- orthorhombic Sr2Cu3InO7 [Pmmm], +1% strain applied along the [001] axis: PET-MAD-S 1.6 (machine-learned potential) energy relative to the unstrained cell 0.604 meV/atom, uniaxial stress, positive in tension 1.583 GPa
- cubic BaTiO3, +1% strain applied along the [111] axis: GGA-PBEsol energy relative to the unstrained cell 1.142 meV/atom, uniaxial stress, positive in tension 3.027 GPa